DFT results

Compound, Space group, System, Method, Remark, Result
Cd3S5Se2Zn4, R3m, -, GGA-PBEsol, -, computed Eg 0.6 eV
Al6Se5S, P3m1, at 0.5 GPa, TASK, doubtful, electron effective mass 0.55 mₑ
Cu4LuYZr6, I4mm, -, MACE-MPA-0 (machine-learned potential), -, ΔHf -0.1 eV atom⁻¹
B2MgNi2, I4/mmm, -, GGA-PBEsol, -, crystal density 5.578 g/cm3; mean NN distance 2.059 angstrom; lattice constant a 3.420 angstrom; length of lattice vector c 8.313 angstrom; mean distance d_avg of the 4 nearest atoms from the Ni site 2.084 angstrom
BaClPSr, R3m, -, HSE, -, "computed direct gap Eg,dir 2.135 eV"
Ag2BiCl6Tl, R-3, -, HSE, -, ΔHf -0.9 eV atom⁻¹
C2InMo3, P63/mmc, -, SOGGA, -, "near-Fermi-level density of states (DOS, window half-width ≈ 0.4 eV) 0.658 states/eV per atom"
Ge3Pu, Pm-3m, -, PBEsol+SOC, not the ground state, "near-Fermi-level density of states (DOS, window half-width ≈ 0.2 eV) 1.326 states/eV per atom; maximum local spin moment 4.062 μ_B; magnitude of the largest atomic orbital magnetic moment 1.952 μ_B"